DFT results

formula & case & theory & remark & initial-state O 1s core-level binding energy shift relative to the O average in the defect-free film [eV] & change in the atom's initial-state O 1s binding energy on introducing the defect [eV] \\
\hline
amorphous In-Ga-Zn oxide (In:Ga:Zn = 1:1:4) & O atom (bonded to 2 Ga and 1 Zn; 3.25 Å from the defect) at an O vacancy (charge +2; the missing O was bonded to 1 In, 1 Ga and 2 Zn; nearest metals Zn at 1.7 Å, Zn at 2.1 Å, Ga at 2.3 Å, In at 2.7 Å and Zn at 3.1 Å) & r²SCAN & not checked against measurements; a learned potential made the glass; without the cell's charged background, about 0.2 eV higher per unit of positive charge; with the core hole its sign may differ & 0.16 & 0.49 \\